Simulation summary

compound; symmetry; system; method; remark; result
BaIr2Sn2; I4/mmm, No. 139; (101) facet, film thickness 4.2 Å; TM; -; computed band gap 0.00 eV
WRh5; Amm2, No. 38; (010) facet, film thickness 4.1 Å; r²SCAN; -; work function 4.38 eV
orthorhombic BeSiN2; Pna21; Mo substituting for Si, 1 in 8; GGA-PBEsol; doubtful; computed widest gap near the Fermi level 2.102 eV
Cs2Br2Cl3F; P3m1; -; GGA-PBEsol; -; volume 43.8 Å³ per atom
åkermanite-type Sr2CuSi2O7; -; N_O (site 1 of 3), 7.14% N substitution; GGA-PBEsol; -; "net spin moment of the cell 3 μB; largest spin moment on one atom 0.721 μB"
Ti3MoCo2; -; (101)-oriented slab, roughly 9 Å in thickness, corresponding to a {310} face of the cubic parent; r²SCAN; -; work function 4.16 eV
CaLaAuCu; F-43m; neutral Au vacancy, 32-atom cell, from the pure elements; GGA-PBEsol; -; formation energy 1.91 eV
technetium trichloride (TcCl3); C2/m, No. 12; Cl_Tc (q = 0), 32-atom simulation cell; rVV10; -; density of states within about 0.4 eV of the Fermi level 0.735 states/eV per atom